Computed values

crystal; space group; case; functional; room-temperature resistivity [micro-ohm cm]
orthorhombic intermetallic TiPdCu2; Pmmn, #59; -; PBEsol; 28
Sc2Al3Ge; R-3m; -; r2SCAN; 17
tetragonal intermetallic TaRu2RhAl2; P4mm, #99; -; PBEsol; 36
hexagonal intermetallic BaPtCu; P-6m2, #187; -; r2SCAN; 12
rhombohedral calcium rhodium antimonide Ca2Rh3Sb; R-3m, #166; -; r2SCAN; 34
tetragonal intermetallic TiIr2Au; P4/mmm, #123; -; PBEsol; 20
tetragonal intermetallic W2RhCo; I4/mmm, #139; -; r2SCAN; 8
tetragonal yttrium zirconium nitride YZrN2; P4/mmm, #123; -; PBEsol; 16
cubic intermetallic HfPdCuIn; F-43m, #216; -; r2SCAN; 24
rhombohedral intermetallic BaCu3; R-3m, #166; in the unit cell of BaPt3; r2SCAN; 25
orthorhombic intermetallic LaNi3Cu2; Cmmm, #65; -; r2SCAN; 18
tetragonal intermetallic Nb3MoRu2; P4/mmm, #123; -; r2SCAN; 71